First-principles data

With DFT-PBE, we obtain for KLiCrO4 (P6_3) a calculated minimum direct band gap of 2.92 eV. With DFT-PBE, we obtain for CsBaLuTe3 (Cmcm) a D_calc of 4.51 g/cc, a formation energy with respect to competing phases of 112 meV/atom and an E_coh per atom of 3.71 eV atom⁻¹. With DFT-r2SCAN, we obtain for Mn3Cu4Au2Al3 (P-3m1) a calculated band gap Eg of 0.00 eV. Calculations on LaAuO (P4/nmm) with r2SCAN+rVV10 yield a total magnetic moment per atom of 0.00 μB/atom. With DFT-r2SCAN, we obtain for InVF3 (R-3) a total magnetic moment per atom of 0.00 μB/atom. Calculations on Cu11O6 (P-3m1) with DFT-r2SCAN yield a cell volume per atom of 12.9 A^3/atom. Calculations on GeTc2O6 (P-31m) with DFT-r2SCAN yield a cell volume per atom of 9.9 A^3/atom. Calculations on Mn2SbF (P4/mmm) with r2SCAN+rVV10 yield a total magnetic moment per atom of 0.00 μB/atom. With r2SCAN+U, we obtain for Na4Fe5O10 (P1) a cell volume per atom of 11.1 A^3/atom. With r2SCANh, we obtain for Li3TaS4 (I-42m) a calculated band gap Eg of 3.05 eV. Calculations on Pt3Pb2Se2 (R-3m) with DFT-r2SCAN yield a D_calc of 12.15 g/cc, a formation energy with respect to competing phases of 71 meV/atom, an E_coh per atom of 4.32 eV atom⁻¹ and a Fermi-level density of states of 0.23 per eV per atom. Calculations on Cr2Ta4O13 (C2/m) with DFT-PBE yield a cell volume per atom of 15.5 A^3/atom.